NbGa (I41/amd), (101) surface, 10.7 Å film by SOGGA -> work function 3.9 eV
GeSi₃C₃Sn (Amm2, No. 38), (010) face, slab thickness = 13.8 Å by r2SCAN+SOC -> work function 4.9 eV
PtRh₂Ru (I-4m2, No. 119), (100) face, slab thickness = 5.7 Å by PBEsol -> work function 5.2 eV
MoWZrN₂ (Cc, No. 9), (010) face, slab thickness = 7.8 Å by r2SCAN+SOC -> work function 3.3 eV
Zr₄N (Cmce, No. 64), (110) face, slab thickness = 8.4 Å by MS-B86bl -> work function 2.9 eV
Na2Li2IrO4 (C2/m), (001) surface, 12.0 Å film by r2SCAN -> work function 2.6 eV
Pt₅Cr (P4/mmm, No. 123), (101) face, slab thickness = 10.6 Å by MGGAC -> work function 5.0 eV
SnSr₂Sb₂ (P4/mbm, No. 127), (100) face, slab thickness = 16.4 Å by MS-B86bl (remark: doubtful) -> work function 2.9 eV
HgSb₂, (110) thin film, approx. thickness 10 Å, As instead of the outermost Sb by TM -> work function 4.6 eV
Pd₂LaSrAs₂ (P-3m1, No. 164), (11-20) face, slab thickness = 6.5 Å by r2SCAN -> work function 3.8 eV
vanadium aluminum carbide, (11-20) thin film, film thickness ~7 Å, plane indexed on the ordered lattice by LDA -> work function 3.9 eV
Zn₄RhIrSi₂ (P-6m2, No. 187), (11-20) face, slab thickness = 6.0 Å by LDA (remark: doubtful: the cell's symmetry or starting geometry may have kept it from a lower structure) -> work function 4.8 eV
Cr₂NbSe₆, neutral niobium on the chromium site in a sheet, supercell of 27 atoms by mBEEF -> work function 5.6 eV
AuRuLa₄ (C2/c, No. 15), (100) face, slab thickness = 8.3 Å by PBEsol -> work function 2.6 eV
RuMoNb₆ (I4/mmm, No. 139), (100) face, slab thickness = 6.8 Å by PBEsol -> work function 4.6 eV
PtCo₄Fe (P6/mmm, No. 191), (10-10) face, slab thickness = 6.9 Å by r2SCAN -> work function 4.3 eV
Ga₃NAsSb (Imm2, No. 44), (010) face, slab thickness = 5.9 Å by MS-PBEl -> work function 4.3 eV
WNb, (111) thin film, approx. thickness 7 Å, V instead of the outermost Nb by HSE06 (remark: doubtful) -> work function 4.1 eV
Ga₂Pt₂Ca, (100) thin film, thickness ≈ 8 Å, indices referred to the ordered cell, Ba substituted for the outermost Ca by PBEsol -> work function 3.5 eV
Al₃CuMg₃Ge₂ (P-62m, No. 189), (10-10) face, slab thickness = 5.8 Å by PBEsol -> work function 4.2 eV
AlGaZn₂Ca (I-4m2, No. 119), (100) face, slab thickness = 10.1 Å by LDA -> work function 3.7 eV
Zn₄Cu₄Ca (I4/m, No. 87), (101) face, slab thickness = 3.8 Å by r2SCAN -> work function 4.0 eV
GaRu₃Ti₂ (P-3m1, No. 164), (10-10) face, slab thickness = 3.7 Å by rev-vdW-DF2 -> work function 4.6 eV
MoNb₂Se₆ (C2/m, No. 12), nanosheet, 1-layer slab by rVV10 -> work function 5.4 eV